DFT results

PbMgF4 (space group Cmc2_1) by r²SCAN => Bader partial charge averaged over Pb sites 1.64 e, Bader partial charge averaged over Mg sites 1.79 e, Bader partial charge averaged over F sites -0.86 e
Nb12Zn3Sn (space group Pmmm) by r²SCAN => Bader partial charge averaged over Nb sites 0.27 e, Bader partial charge averaged over Zn sites -0.74 e, Bader partial charge averaged over Sn sites -1.02 e